Calculated properties

Crystal, Space group, Case, Method, Remark, Result
"ferroelectric orthorhombic phase of ZrO2 with 12.5% Ce on cation sites, the dopants filling neighbouring cation layers perpendicular to [100] one after another", -, "stress-free Zr28Ce4O64 cell, monodomain, 1 = long axis, 3 = polarization direction with fluorite as the nonpolar reference", r2SCAN+rVV10, not checked against measurements, e33 piezoelectric coefficient -2.13 C/m²; e31 piezoelectric coefficient -1.67 C/m²; e32 piezoelectric coefficient -2.12 C/m²; e15 piezoelectric coefficient -0.21 C/m²; e24 piezoelectric coefficient 0.72 C/m²
germanium, -, "P–vacancy complex (P_Ge–V_Ge), at the measured lattice, charge -2, spin 1/2, about Cs symmetry, nucleus: P with 3 Ge at 2.38 Å, part of the defect, 3.62 Å from the atom with the most spin", PBEsol on HSE06 geometries, probably depends on the cell's size; sensitive to the k-mesh; the isotropic part lacks core polarization; in a test radical the isotropic part was over 25% off the all-electron value, ³¹P isotropic hyperfine interaction a_iso -3.17 MHz; dipolar ³¹P hyperfine coupling T (A∥ = A_iso + 2T) 1.33 MHz
amorphous In-Ga-Zn oxide (In:Ga:Zn = 1:1:2), -, "In atom (bonded to 5 O; 2.66 Å from the defect) at interstitial H (charge +1; as a hydroxyl; nearest metals Ga at 2.5 Å, In at 2.7 Å, Zn at 2.7 Å, Zn at 2.7 Å and Zn at 2.9 Å)", HSE06 on r2SCAN geometries, "such values missed their lab check, which had only other elements; a learned potential made the glass", ¹¹⁵In NMR quadrupolar coupling parameter C_Q 263 MHz
bare β-Si3N4 (10-10) surface, -, "C atom (in C5H7O2; bonded to H and 2 C) of reacted acetylacetone (enol) (split into C5H7O2 (on Si) and H (on N)), at a coverage of 0.76/nm²", HSE06 ΔSCF on r2SCAN+rVV10 geometries, "not checked against measurements; other products may be lower; less sure, as electrons probably drifted into a level that the hole pulls down", BE(C 1s) − BE(C 1s of C bonded to H and 2 C in Hacac gas) 0.87 eV
ZrSi2, Cmcm, "Y migration by the vacancy mechanism, on Zr's site, paired with a vacancy of Zr, axes c < a < b", r2SCAN, not checked against measurements, binding energy of the solute–vacancy pair (positive values mean binding) -0.01 eV
Si2Cl6 adsorbed on a silicon-terminated NiSi2(111) slab precovered with 15.6 nickel atoms per nm², -, surface cell area 1.15 nm², rev-vdW-DF2, this method missed its lab check on clean surfaces; it binds differently on the clean surface, adsorption energy relative to that on the clean surface (positive = destabilized) -0.53 eV
"reaction of WO2Cl2(g) with 5 SiH2I2(g) to give WSi2(s), SiCl2(g), 2 SiO(g) and 10 HI(g)", -, -, CCSD(T) with measured sublimation enthalpies and rev-vdW-DF2's formation energy of the solid, -, reaction enthalpy at 298 K 7.82 eV
wurtzite AlN, P63mc, "Ru on Al's site, charge -2, spin 3/2, about C3v symmetry, nucleus: Ru with 4 N at 2.16 to 2.21 Å, part of the defect and with the most spin", r2SCAN on HSE06 geometries, not checked against measurements, ¹⁰¹Ru nuclear quadrupole coupling constant e²qQ/h 10.9 MHz
gas-phase dissociation WHEt5 → WEt5 + H, -, -, PBE0-D3(BJ)//ωB97X-D3(BJ), not checked against measurements, bond dissociation energy at 0 K 2.03 eV
elemental ruthenium, Fm-3m, fully relaxed (111)[-1-12] shear deformation, PBEsol, past the first instability in r2SCAN, Cauchy shear stress at 10.5% shear strain 18.2 GPa; Cauchy shear stress at 14% shear strain 24.0 GPa; Cauchy shear stress at 17.5% shear strain 28.9 GPa; Cauchy shear stress at 21% shear strain 32.5 GPa; Cauchy shear stress at 24.5% shear strain 33.9 GPa; Cauchy shear stress at 26.2% shear strain 33.6 GPa
"O-site vacancy in amorphous quaternary In–Sn–Zn–O, In:Sn:Zn = 3:1:2", -, "E_F at the CBM, referenced to ½O2", r2SCAN, "a learned potential made the glass; not checked against measurements; some of its traps are shallow in r2SCAN, and may ionise in a larger cell; at some sites another trap is over 1 eV lower", standard deviation of the defect formation energy across sites (q = 0) 0.40 eV
amorphous SiO2 with 4.1 F/nm², -, "etch step (*O)SiF3 + Cl(g) → *O• + SiClF3(g) (Cl• breaking the last Si-O back bond, from the Si side; once the site has reacted with 2 HF), 1.45 nm² cell, Si site starting with 1.56, 1.57 and 1.57 Å bonds to F and one 1.60 Å bond to O", transition-state theory on HSE06-D3(BJ)//r2SCAN+rVV10 with a CCSD(T) cluster correction, "this method missed its lab check on barriers; one patch of a glass that a learned potential made; one site of one small amorphous model; semilocal DFT tends to lower or remove radicals' barriers; the products lie above the transition state; the surface is metastable, as it has a lower form; without the halogen atom's spin-orbit coupling", "log10 of the rate per vacant site in s⁻¹ for barrier crossing from the gas phase, 1 Torr and 25 °C -25.3; log10 of the rate per vacant site in s⁻¹ for barrier crossing from the gas phase, 1 Torr and 250 °C -12.7; log10 of the rate per vacant site in s⁻¹ for barrier crossing from the gas phase, 1 Torr and 600 °C -6.0"
zinc blende Zn0.67Mg0.33O with Be on 4.17% of the cation sites, -, "stress-free, one quasi-random Zn30Mg16Be2O48 cell", r2SCAN, not checked against measurements, relative energy (wurtzite phase = 0) 25.2 meV per formula unit
intermetallic IrAl, Pm-3m, La-on-Ir substitution, RPBE on r2SCAN geometries, not checked against measurements; may not be converged with the cell's size, dissolution energy of La with elemental bulk La and Ir as reference states 5.69 eV
tetragonal (P42/nmc) HfO2 with N on 3.12% and H on 3.12% of the anion sites, -, "Hf32O60N2H2 supercell, zero stress", HSE06, "not checked against measurements; the tetragonal cell is distorted, and is tetragonal only on average", theoretical E_g (counting any defect levels) 5.39 eV
4H-carborundum, -, "S-on-Si substitution, 4H polytype, charge +2, C3v symmetry, local vibrational mode: the 3rd highest of 3, mostly of atoms other than the defect's S, in a phonon gap", HSE06 at r2SCAN's lattice, "its lab check passed, but had no case like this", wave number within the harmonic approximation 704 1/cm
amorphous InGaO_x (In/Ga = 3/1), -, "O atom (bonded to 3 In and 1 Ga; 3.14 Å from the defect) at interstitial H (charge -1; as a hydroxyl; nearest metals In at 2.3 Å, In at 2.4 Å, In at 2.7 Å, In at 2.9 Å and In at 2.9 Å)", r2SCAN, "such values missed their lab check; a learned potential made the glass; metals trap two of the electrons, and in HSE06 such forms are almost never as stable as charge +1", ¹⁷O NMR quadrupolar coupling parameter C_Q 2.83 MHz; electric field gradient asymmetry parameter 0.84
the reaction Ir(EtCp)(chd)* → Ir(EtCp)* + chd* on Ir(111) precovered with 7.4 O per nm², -, "1.61 nm² cell, chd: 1,3-cyclohexadiene", harmonic transition-state theory on RPBE//rev-vdW-DF2, "any barrier to entering the layer is left out; DFT didn't follow the whole path; may be too fast, as any rise to the separated fragments isn't counted", "log10 of the probability of reaction per impinging gas molecule at 300 °C, provided the layer does not block it -24.9"
a Ga vacancy near the interface of pseudomorphic Al0.25Ga0.75N on GaN(0001), -, "6.2 Å into the GaN from interface 1, the Ga face, (0001), of GaN against Al0.25Ga0.75N, at a site bonded to 4 N", HSE06, one site in one model; a metastable level; a broken-symmetry spin state; this method missed its lab check, ε_vert(+1→0) − E_VBM(GaN) 1.07 eV; energy gained by relaxing the defect in charge state 0 from the geometry of charge state +1 0.35 eV; ε_vert(0→+1) − E_VBM(GaN) 0.32 eV; energy gained by relaxing the defect in charge state +1 from the geometry of charge state 0 0.40 eV; mass-weighted distortion ΔQ (+1/0) 1.7 amu^½ Å
perovskite SrTiO3 with 4 Ba for Sr in 8 formula units, -, "one quasi-random cell, (110) film at -2% biaxial strain, space group Ama2, pseudocubic axes a ≤ b", PBEsol on r2SCAN+rVV10 geometries, not checked against measurements; for one orientation of the dopants, average Born effective charge of Sr along the a axis 2.59 e; mean strontium dynamical effective charge along the b axis 2.59 e; ⟨Z*_cc⟩ of Sr 2.58 e; average Born effective charge of Ba along the a axis 2.79 e; mean barium dynamical effective charge along the b axis 2.79 e; ⟨Z*_cc⟩ of Ba 2.77 e
tantalum(III) nitride, P-62m, "vacancy-mediated migration of Ge, substitutional on the Ta site, paired with V_Ta", optB86b-vdW on r2SCAN geometries, not checked against measurements; a structure wasn't relaxed in its final electronic state; activation energies built on it missed their lab check, "activation energy for migration in the [001] direction 4.08 eV; in-plane (001) migration barrier, upper bound 5.13 eV; upper limit on the migration energy for diffusion in all three dimensions 5.49 eV; maximum saddle-point energy of the dopant-moving jumps, with the lowest dopant–vacancy pair as zero 0.92 eV"
"Al(CH3)2 adsorbed on (110)-oriented, Al/Rh-terminated RhAl after prior adsorption of 3.0 PF3 per nm²", -, surface cell area 1.01 nm², r2SCAN+rVV10//rev-vdW-DF2, the same calculation in rev-vdW-DF2 missed its lab check on clean surfaces, "formation energy with Al(s), CH4(g) and H2(g) as reference states -0.27 eV; adsorption energy relative to that on the clean surface (positive = destabilized) -0.04 eV"
gas-phase oxidative addition Ru(cymene) + CH3OH → RuH(cymene)(CH3O), -, cymene: p-cymene, ωB97M-V//ωB97X-D3(BJ) (ωB97X-V for some structures), this method missed its lab check on activation energies, transition-state enthalpy relative to the separated reactants at 298 K for the triplet pathway 30.6 kJ/mol
HF2⁻-mediated Zr–O bond scission in the ZrO2 model cluster Zr(OH)3-OZr(OH)3 in water, -, "+2 explicit H₂O, c(etchant) = 1 mol/L, metal first coordinates the entering group, alternative to the most favorable path found", ωB97M-V/SMD//B3LYP-D4, "this method missed its lab check; the metal has fewer neighbors than in many solids, so may react far more easily than its film; the metal may hold too few waters; ωB97M-V's barriers on metals are below measured ones; forms with a further bridge, which can be much lower, were left out", activation free energy at 25 °C (largest rise from the reactants or any earlier minimum) 65.5 kJ/mol
"NiI2* on NiSi(010) (Ni/Si termination, cell with b < a < c)", -, -, detailed balance with unit sticking on r2SCAN+rVV10//rev-vdW-DF2, the same calculation in rev-vdW-DF2 missed its lab check on binding energies, base-10 logarithm of the desorption rate constant in s⁻¹ at 200 °C -27.8; base-10 logarithm of the desorption rate constant in s⁻¹ at 300 °C -19.9; base-10 logarithm of the desorption rate constant in s⁻¹ at 400 °C -14.4
fluorinated m-HfO2(001) with 7.6 bridging F/nm², -, "F atom (bonded to Hf of the surface; F-surface Hf 1.90 Å) of reacted NF3 (split into NO (with O from the slab, with no bond to the surface) and 3 × F (on Hf)), at a coverage of 0.95/nm²", HSE06 ΔSCF on r2SCAN+rVV10 geometries, "not checked against measurements; one of several forms of this termination; the surface is metastable, as it has a lower form; other products may be lower", F 1s XPS chemical shift referenced to the F atom bonded to N in the free NF3 molecule -5.15 eV
one Cu adatom on the Pt(111) surface biaxially compressed by 3%, -, -, transition-state theory on PBEsol with r2SCAN+rVV10's prefactor, "not checked against measurements; only a scale, as the barrier is under 3 kT", "rate constant k_hop(400 °C) per path, easiest direction 1.5e+11 s⁻¹"
gaseous LuI3, -, name: lutetium triiodide, G0W0@ωB97X-D3(BJ)//ωB97X-D3(BJ), not checked against measurements, "IE of occupied level 7, numbered from the top with degenerate levels merged 37.4 eV"
6-cation-layer free-standing (001) slab of α-PbO2-structured GeO2 (Pbcn), -, "2×1 slab with HF adsorbed on both sides, 2 per 46 Å² on each, indexed to a 4.3 × 5.3 × 4.8 Å cell", r2SCAN+rVV10, not checked against measurements, average bond length of surface F bonded to 1 cation 1.76 Å; mean net atomic charge from Bader analysis for surface fluorine bound to 1 cation -0.72 e; average bond length of 2-fold coordinated surface O 1.80 Å; average q_Bader of surface O bound to 2 cations -1.22 e; average bond length of 3-fold coordinated surface O 1.93 Å; average q_Bader of surface O bound to 3 cations -1.27 e
"layered hexagonal GaN co-doped with 8.33 cat% Ca and 4.17 cat% Nb, held flat", -, "zero pressure, one Ga42Ca4Nb2N48 SQS", LDA, not checked against measurements, relative energy (wurtzite phase = 0) 360.9 meV per formula unit
bare (1-102) surface of α-Al2O3, -, "ordered monolayer of the thiol C18H38S (R-SH → RS* + H*, R = octadecyl, H* on a surface anion), coverage 2.74 molecules nm⁻², 2 per surface cell", rev-vdW-DF2, this kind of calculation missed its lab check; such changes were mostly too negative, WF shift vs. uncoated substrate (flat-band vacuum-level step) 0.13 eV
4H-SiC (P63mc) with Mg on 2.78% of the C sites (1.3×10²¹ cm⁻³), -, "periodic array of neutral dopants, site beside 4 Si (quasi-cubic), at the undoped r2SCAN lattice, site symmetry 1, no spin-orbit coupling", LAK on r2SCAN geometries, "not checked against measurements; another form is close in energy, and other methods may prefer it; one dopant per cell can't show mixed charge states", no. of free carriers per dopant (host conduction or valence band) 0.00